crystal; symmetry; case; functional; lattice strain Δd/d0 of the (001) planes [%]
NbO₆Sr₂Ti; P4/mmm; biaxial ε∥ = +1.5%, (001) plane; DFT-r2SCAN; -0.774
pre-perovskite PbTiO3; I4/m; -3% biaxial strain in the (001) plane; DFT-PBE; 1.617
AgCu₂Pd; P4/mmm; biaxial ε∥ = -1.5%, (001) plane; DFT-PBEsol; 2.603
Hf₃O₈Zr; P4̄2m; biaxial ε∥ = -1.2%, (001) plane; DFT-PBEsol; 0.552
Sr2AsF; P4/mmm; -3% biaxial strain in the (001) plane; DFT-PBEsol; 0.733
BaMnSb₂; I4/mmm; biaxial ε∥ = -0.5%, (001) plane; DFT-PBE; 0.418
MoO₆W; P4/nmm; biaxial ε∥ = +1.5%, (001) plane; DFT-PBEsol; -1.220
H₄K₂Mg; I4/mmm; biaxial ε∥ = +3.6%, (001) plane; DFT-PBEsol; -1.825
tetragonal AsFe₂; -; biaxial ε∥ = -0.75%, (001) plane; DFT-PBE; 0.596
Ba₄BiSb; I4mm; biaxial ε∥ = -3%, (001) plane; DFT-r2SCAN; 1.442
PbS₅Sn₄; I4/mmm; biaxial ε∥ = +0.75%, (001) plane; DFT-PBEsol; -0.151
AlGaN₂; P4/mmm; biaxial ε∥ = +1.6%, (001) plane; DFT-PBEsol; -1.343